Simulation summary

When Hf6GeAs2 (P-62m) is calculated with r²SCAN, the magnetic moment is 0.00 μB/atom.